Crystal	Space group	Case	Method	Remark	me* [m0]
WSeTe	-	2D form, -1% biaxial strain in its plane	r2SCAN+D3(BJ)	doubtful	0.53
Al2TaNbS8	#5	+3% biaxial strain in the (001) plane, other dimensions held	GGA-PBEsol	-	0.70
Tl2BrCl	#123	-	GGA-PBEsol	-	0.22
BaPbHf2O6	#123	at 7.5 GPa	GGA-PBEsol	-	0.81
Sc3In2N5	#166	-1.6% biaxial strain in the (0001) plane	GGA-PBEsol	doubtful: the differences between the cells may be largely numerical noise or rounding	0.34
ZrHfO4	#11	on the lattice of ZrTiO4	GGA-PBEsol	doubtful	1.50
Mo2SeTe3	P3m1	-1.2% biaxial strain in the (0001) plane	rev-vdW-DF2	-	0.47
Mg4SnGeSi2N8	#1	+2% uniaxial strain along [001]	GGA-PBEsol	-	0.29